| Compound | Symmetry | Method | Remark | ΔE relative to 2H [meV per atom] |
|---|---|---|---|---|
| tungsten telluride (WTe2) | Pa-3 | WC | doubtful: it includes the strain energy of another functional's geometry | 474.5 |